DFT results

Within LDA, GaS (P63/mmc) (started as wurtzite) (remark: doubtful: it includes the strain energy of another functional's geometry) is found to have a total-energy difference E − E_Pnnm of 207.2 meV/atom.